crystal	case	method	remark	bond length Cl-Zr [Å]	height above the adsorbate-free surface's top heavy atom [Å]
amorphous SiO2 bearing 4.1 OH groups per square nanometer	Cl atom (bonded to Zr; one of 4 alike) of intact adsorbed ZrCl4, surface coverage 0.69 nm⁻²	r2SCAN+rVV10	one small patch, and a learned potential made the glass; the surface is metastable, as it has a lower form	2.44	0.6